DFT results

When Ca₂TiPbO₆ (Fm3̄m) is calculated with GGA-PBEsol (remark: doubtful), the hole effective mass (harmonic mean over directions) is 1.134 m_e.
When Pb2ZrTiO6 (P4mm) is calculated with GGA-PBEsol, the hole effective mass (harmonic mean over directions) is 0.512 m_e.
When ordered Zr₀.₈Hf₀.₂O₂ (R3̄m) (under biaxial strain of +2% in the (0001) plane, other dimensions fixed) is calculated with GGA-PBEsol, the hole effective mass (harmonic mean over directions) is 0.713 m_e, the strain energy is 14.26 meV/atom and the average in-plane stress (tensile positive) is 10.10 GPa.
When LaAlO3 (P3m1) is calculated with SCAN, the hole effective mass (harmonic mean over directions) is 8.397 m_e.
When HfZrTi₂O₈ (C2/m) (under biaxial strain of +1% in the (100) plane, other dimensions fixed) is calculated with GGA-PBEsol, the hole effective mass (harmonic mean over directions) is 2.020 m_e, the strain energy is 3.383 meV/atom and the average in-plane stress (tensile positive) is 5.116 GPa.
We ran r²SCAN on ordered In₀.₅Sc₀.₅N (Cm) (remark: doubtful) and found that its hole effective mass (harmonic mean over directions) is 2.052 m_e.
We ran GFN1-xTB (tight binding) on W4S7Te (Cm) (-0.8% uniaxial strain along [100]) and found that its hole effective mass (harmonic mean over directions) is 0.684 m_e, its strain energy is 0.662 meV/atom and its σ (uniaxial, tension positive) is -1.537 GPa.
We ran r²SCAN on Y₂O₃ (yttrium(III) oxide) (P4̄2₁c) (+2.4% biaxial strain parallel to (110)) (remark: doubtful) and found that its hole effective mass (harmonic mean over directions) is 2.888 m_e.